{"compound": "Cd2SSe", "space_group": "R-3m", "method": "PBE+D3", "theoretical band gap [eV]": 0.00}